Calculated properties

monoclinic ZrO2 (space group P21/c), N on O's site next to Sr on Zr's site, charge +3, on the O site with 3 Zr at 2.05 to 2.16 Å, atom: O with 1 N at 1.27 Å, 2 Zr at 2.27 to 2.60 Å and 1 Sr at 2.41 Å, 1.3 Å from the defect by DFT (r2SCAN) => net Bader charge on O in the ground state -0.73 e, defect-induced change in the Bader charge on oxygen 0.57 e
alpha-beryllium oxide, V_O–H_i, charge state -3, C1 symmetry by PBEsol at r2SCAN's lattice => smallest bond length r(H–Be) at the defect centre (104-site cell, one-point Brillouin-zone sampling) 1.370 angstrom
gold (space group Fm-3m, no. 225), one chlorine atom captured by a single vacancy, equilibrium vacancies, 1 bar Cl2, compound formation excluded by r2SCAN+rVV10 on rescaled r2SCAN geometries (remark: not checked against measurements) => log₁₀ solubility of Cl (Cl/host atomic ratio) at 100 °C -15.7, log₁₀ solubility of Cl (Cl/host atomic ratio) at 400 °C -10.4, log₁₀ solubility of Cl (Cl/host atomic ratio) at 800 °C -7.9
SiH2CH3* → CH3* + SiH2* on Si/Ti-terminated Ti5Si3(0001) by rev-vdW-DF2 (remark: this method missed its lab check; the program warned about an electronic state) => activation energy from the adsorbed reactant 1.48 eV
elementary step IrO(CHD)* → IrO* + CHD* over Ir(100), chd: 1,3-cyclohexadiene by harmonic transition-state theory on rev-vdW-DF2 (remark: this method missed its lab check on barriers; the barrier may be far too high, as the path may not begin at the reactant's lowest pose; DFT didn't follow the whole path; the saddle is mainly another motion than the bond's breaking) => log10 k_fwd (s⁻¹) at 200 °C -1.9, log10 k_fwd (s⁻¹) at 300 °C 0.6, log10 k_fwd (s⁻¹) at 400 °C 2.4, log10 of the backward rate constant in site⁻¹ s⁻¹ at 300 °C and unit coverages -10.1
first transition state in the aqueous oxidation of the Si-Si bond of Si(OH)F-Si on an edge of a ten-atom cage cut from silicon and capped with H, as on a (100) face (a cluster model of silicon) by H2O2 with HF, 3 further explicit waters, etchant at 1 mol/L, its parts already together, multistep oxidation; at this point: Si-O forms and H transfer by B3LYP-D4/C-PCM => Si–Si_LG distance (LG: leaving group) 2.346 angstrom, unsigned wavenumber of the imaginary mode 110 cm-1, bond-forming Si–O distance 2.324 angstrom, ∠(incoming group···central atom–leaving group) 88 deg
gaseous SiH(NH2), name: amidohydridosilicon by binary-encounter-Bethe (BEB) theory on G0W0 levels//ωB97X-D3(BJ) (remark: not checked against measurements) => total electron impact ionisation cross-section at 70 eV 7.00 Å², total electron impact ionisation cross-section at 100 eV 6.55 Å², total electron impact ionisation cross-section at 200 eV 4.94 Å², total electron impact ionisation cross-section at 500 eV 2.79 Å², total electron impact ionisation cross-section at 1000 eV 1.67 Å²
(CH3)3CNH2* on CH2CHCHCH2-precovered Mo(110), 1.8 CH2CHCHCH2 nm⁻², periodic surface cell of 1.12 square nanometres by rev-vdW-DF2 (remark: the layer has a lower arrangement that the search missed) => d_min(N–Mo), adsorbate N to surface Mo 2.33 angstrom, maximum C–C bond distance in the adsorbate 1.54 angstrom, internal C-N bond length of the adsorbate 1.50 angstrom
(0001)-oriented α-Al2O3 with its surface hydroxylated to 15.3 bridging OH per nm², C atom (in a molecule with no bond to the surface; bonded to O and Ru; one of 3 alike) of intact adsorbed tricarbonyl(2,3-dimethylbutadiene)ruthenium, surface concentration Γ = 0.73 nm⁻² by r2SCAN+rVV10 => C-O bond distance 1.15 angstrom, C-Ru bond distance 1.91 angstrom, vertical offset Δz from the highest non-H atom of the pre-adsorption surface 6.0 angstrom
amorphous LaAlO3, reaction Al-O + NH3 → Al-NH2 + H-O of one molecule with one Al-O bond, at one 1.79 Å bond picked as typical, with the attacked Al bonded to 4 O, and the leaving O to 2 Al and 1 La at angles of 93° and 126° to the bond, at the transition state by r2SCAN+rVV10 (remark: a learned potential made the glass; other bonds change too; the attacked bond doesn't fully break) => net Bader charge of the aluminum atom under attack 2.48 e, q_Bader(leaving O) -1.56 e, Bader charge of the nitrogen from the molecule -1.62 e, net Bader charge on the transferring H 0.55 e
amorphous indium zinc oxide with an atomic In:Zn ratio of 1:2, Zn atom (bonded to 4 O; 3.96 Å from the defect) at interstitial H (charge +1; as a hydroxyl; nearest metals In at 2.5 Å, In at 2.5 Å, In at 2.6 Å, In at 2.7 Å and In at 3.5 Å) by HSE06 on r2SCAN geometries (remark: such values missed their lab check; a learned potential made the glass; includes a lasting rearrangement of the glass; the sign means little, as η is near 1) => ⁶⁷Zn NQCC (C_Q) -21.5 MHz
α-Ga2O3 (R-3c) with Mo on 1.56% of the Ga sites (6.5×10²⁰ cm⁻³), periodic array of neutral dopants, at the undoped r2SCAN lattice, no spin-orbit coupling by LAK on r2SCAN geometries (remark: not checked against measurements) => mean energy of the minority-spin Mo d level in the conduction band relative to the VBM 5.90 eV, lower band edge of the minority-spin Mo d states inside the conduction band, above EV 5.82 eV, upper band edge of the Mo d level (minority spin) in the CB above the VB edge 6.02 eV, occupied fraction of the Mo d-derived minority-spin level inside the conduction band 0.0 %, Mo-projected weight of the minority-spin Mo d level within the conduction band 74 %
hafnon (hafnium silicate), N_O–Ti_Hf, most stable configuration of each charge state by DD-r2SCAN (remark: not checked against measurements) => charge-state +1 relaxation volume, Fermi level pinned to the valence band edge -3.6 Å³, relaxation volume at charge +1, Fermi level at the bottom of the conduction band 0.3 Å³, gradient of formation energy against tensile biaxial strain, (001) plane, charge +1, p-type limit (EF at VBM) 135 meV/%, strain derivative of the defect formation energy for uniaxial stress along [100] (tensile strain positive), charge state +1, EF at the VBM, minimum over defect orientations 43 meV/%, upper limit over orientations of the formation energy vs. tensile strain slope, uniaxial stress along [100], charge +1, Fermi energy at the valence band edge 85 meV/%
Si0.5Ge0.5(100)-(2×1) with the dangling bond of every dimer atom saturated by one Cl, surface Si atom (bonded to Cl, Ge and Si, and to O of the adsorbate; 2.3 Å below the adsorbate-free surface's top heavy atom) beside intact adsorbed O2, surface concentration Γ = 0.82 nm⁻² by PBEsol ΔSCF on r2SCAN+rVV10 geometries (remark: one random arrangement of the alloy; at best metastable, as a reacted form is lower; a bond of the surface opens) => EB(Si 2p3/2) (adsorbate-free surface E_vac = 0, calibrated to one experimental line) 106.78 eV, Si 2p3/2 CLS relative to the substrate component 1.42 eV
O vacancy decorated with 2 F atoms in the interfacial region of orthorhombic Hf0.5Zr0.5O2(100) on amorphous Al2O3, 0.7 Å into the a-Al2O3 from interface 1 by DFT (r2SCAN) (remark: one site in one model; not checked against measurements) => E_bind(2 F) referenced to free atoms, positive for binding, q = +1 for both initial and final states 9.39 eV, E_bind(2 F) referenced to free atoms, positive for binding, q = 0 for both initial and final states 12.84 eV, binding energy (positive if bound) relative to 2 free F atoms (Fermi level at the CBM of orthorhombic Hf0.5Zr0.5O2) 12.84 eV
a-La2O3/a-HfO2 interface with a nearby oxygen vacancy, distance to interface 1 = 5.4 Å, in a-HfO2, Hf coordination number 3, EF − E_VBM(a-La2O3) = 0, μ from the O2 molecule by HISS (remark: one site in one model; not converged with the cell's size; a lower structure may be missing; not checked against measurements) => E_form(q = +2) -2.45 eV
titanium-doped HfO2, antipolar orthorhombic phase (Pbca), dopant concentration 12.5% of cation sites, Hf28Ti4O64 SQS supercell, one configuration, matched to the polar phase's (001) plane at -2% biaxial strain, own lowest-energy orientation by DFT (LDA) (remark: not checked against measurements) => pseudocubic lattice parameter, shortest axis 4.838 angstrom, intermediate pseudocubic lattice parameter 5.053 angstrom, longest edge of the pseudocubic cell 5.147 angstrom
SiO2 (amorphous, surface OH: 4.1 nm⁻²), band of the bend of OH bonded to Si (one mode per cell) at the reacting site after the step O-H* + O-SiMe2(NMe2)* → (O)2SiMe2* + HNMe2 (earlier: SiMe2(NMe2)2 binds at O-H and loses NMe2 as HNMe2), slab model with a cell area of 1.5 nm² by rev-vdW-DF2 (remark: not checked against measurements; one small patch, and a learned potential made the glass; the product may have lower forms) => infrared band strength per cell for out-of-plane polarisation 46 km/mol
conversion of [Hf(OH)4(H2O)2] to [Hf(C4H5NO4)(OH)2(H2O)3] in water with uptake of C4H7NO4 and release of H2O, ligand, in any protonation state: iminodiacetate by LC-ωPBE-D3(BJ)/SMD//B3LYP-D4 with no outer waters (remark: not checked against measurements, and ωB97M-V/SMD's mean absolute error on binding constants is 9.3 log units) => decimal logarithm of the equilibrium constant K at 25 °C 10.9
aqueous acid attack by H3O⁺ on cluster-modeled ZrO2 (Zr(OH)3-OZr(OH)3) with hydrolytic Zr-O bond rupture, 2 more waters included explicitly, 1 mol dm⁻³ etchant, proceeds by hydrolysis by ωB97M-V/SMD//B3LYP-D4 (remark: this method missed its lab check; the metal has fewer neighbors than in many solids, so may react far more easily than its film; the metal may hold too few waters; ωB97M-V's barriers on metals are below measured ones; forms with a further bridge, which can be much lower, were left out) => gas-phase ΔEel part of the activation Gibbs energy at 25 °C 77.9 kJ/mol, implicit-solvent correction to the activation free energy at 25 °C -30.8 kJ/mol, zero-point energy contribution to the Gibbs free energy of activation at 25 °C -1.1 kJ/mol, thermal enthalpy part of the Gibbs energy barrier at 25 °C -1.7 kJ/mol, entropy term (-TΔS) of the free energy barrier at 25 °C 2.3 kJ/mol
Ni(CH3CH(CH3)NC(CH3)NC(CH3)CH3)(iPr-amd) adsorbed on Al-terminated Ni2Al3(10-11), iPr-amd: N,N'-diisopropylacetamidinate by RPBE//rev-vdW-DF2 (remark: the same calculation in rev-vdW-DF2 missed its lab check; some starts fell apart, so it may be short-lived) => E_f (vs. Ni(s), CH4(g), NH3(g), H2(g)) 16.72 eV
C on O's site with added H near the interface of amorphous Al2O3 on bixbyite In2O3(001), 0.4 Å into the amorphous Al2O3 from interface 1 by DFT (r2SCAN) (remark: one site in one model; one charge is only metastable; the passivant doesn't stay bonded at the defect; includes a wider rearrangement of the stack; an unsure charge correction; the same calculation in HSE06 missed its lab check) => E(+5/-1) − EV in bixbyite In2O3 1.85 eV
amorphous indium gallium oxide with an atomic In:Ga ratio of 3:1, O atom (bonded to 3 In and 1 Ga; 2.90 Å from the defect) (the lower in coupling of 2 such) at an O vacancy (charge 0; the missing O was bonded to 3 In and 1 Ga; nearest metals Ga at 1.6 Å, In at 2.0 Å, In at 2.3 Å, In at 2.7 Å and Ga at 3.4 Å) by LAK on r2SCAN geometries (remark: such values missed their lab check; a learned potential made the glass; it may ionize in a larger cell) => ¹⁷O quadrupolar coupling constant C_Q -2.88 MHz
InAl3As4 (space group P-43m, no. 215), point defect Ru_In, atomically ordered alloy by r2SCAN with HSE06 band edges (remark: a charge may not be stable) => lowest thermodynamically stable charge state -2 e
hexagonal La2O3 (space group P-3m1), Ti on La's site, net spin 1 μB at charge 0 and 0 μB at charge -1, in a metastable form at charge -1 by DD-r2SCAN (remark: a lower electronic state was found; the host also self-traps holes; such values missed their lab check) => emission FWHM at 0 K for hole capture in charge state -1 0.50 eV
short-circuited Ru(0001)/ZrO2(111)/Ru(0001) capacitor with a polar Pca2_1 film, 6 cation planes thick, hcp Ru strained to fit the film, abrupt single-domain model, polarization counted from cubic fluorite, with 1/2 O added for each outermost cation at its top interface, at the bottom electrode by PBEsol on r2SCAN+rVV10 geometries (remark: the same calculation in r2SCAN+rVV10 missed its lab check; includes any change in the interface's bonding) => electron barrier with polarization pointing away from the electrode minus that with it pointing toward the electrode -0.19 eV
(100)-oriented Si slab with a 2×1 reconstruction and every dimer atom singly terminated by Cl, one impact of a neutral 50 eV Ar atom, incident at 30° from the normal, on a line that passes 1.19 Å from Cl 1.9 Å above the top and 1.03 Å from Si 1.2 Å below the top, slab at 0 K by r2SCAN+rVV10 on r2SCAN geometries (remark: not checked against measurements; one trajectory, not a mean) => lasting change in total energy on going from the undisturbed target and free incident particle to the relaxed target plus any departed particles at rest 6.93 eV
Ga3AlP4 (space group P-43m), interstitial W, an ordered alloy by DD-RSH-CAM (remark: a lower state may be missing; a charge may not be stable; this method missed its lab check) => q_max (stable charge states) 3 e
initially bare Ge(100), with buckled dimers (p(2×2)), after adsorbing 12.5 I per nm², removal of one surface atom as GeI4(g), 1.28 nm² cell by rev-vdW-DF2//r2SCAN+rVV10 (remark: not checked against measurements; a lower structure may exist; a rebuilt layer, which a real surface needn't reach; an upper bound) => energy cost of removal at the easiest site found, with any ligands abstracted from the surface 1.94 eV
thermal ALD of CuAl2 on Al/Cu-terminated θ-CuAl2(101) from Cu(acac)2, then Al(CH3)3, then H2, doses: 10 Pa for 2 s then 100 Pa for 10 s then 100 Pa for 10 s, with 5 s purges, acac: acetylacetonate by a mean-field microkinetic model on r2SCAN+rVV10//rev-vdW-DF2 (worse than guessing on published processes) (remark: this model missed its lab check; growth from the precursor alone may be false; the precursor already loosens a ligand as it lands; the model has no sink for the precursor's carbon, so any that stays limits growth; saturation is unsure, as dense layers rebuild the surface; growth, off the film's composition, with solid Al2O3 favoured; the co-reactant alone keeps depositing its own metal) => net areal density of Al atoms added per cycle at 300 °C 1.3 atoms/nm², net areal density of Cu atoms added per cycle at 300 °C 1.2 atoms/nm²
wurtzite aluminum nitride, Be_Al–Li_Al, charge -1, spin 1, about C1 symmetry, nucleus: N with 3 Al at 1.89 to 1.90 Å and 1 Li at 2.30 Å, 3.44 Å from the atom with the most spin by r2SCAN on HSE06 geometries (remark: in a test radical the isotropic part was over 25% off the all-electron value) => isotropic ¹⁴N hfcc 19.7 MHz, ¹⁴N anisotropic hyperfine constant b (A∥ = a + 2b) 15.7 MHz
a-SiOC (9 at.% C, H-free, Si42C10O64 supercell), reaction Si-C + CH3OH → Si-OCH3 + H-C of one molecule with one Si-C bond, Si–C site (1.97 Å, chosen for a low product energy): attacked Si bonded to 3 O, 1 C, leaving C to 4 Si, angles 100°, 110°, 111° relative to the bond by rev-vdW-DF2 on r2SCAN+rVV10 geometries (remark: barely checked against measurements; the glass is a bond-switching model; other bonds change too; probably about 0.2 eV too low, to judge by coupled cluster on molecules; the highest of 3 saddles; the H passes by way of another atom; a higher saddle may lie on the way) => transition state energy ETS (referenced to the free gas and pristine glass) 0.88 eV, activation barrier ΔE‡ referenced to the molecule's most stable precursor state at the bond 1.47 eV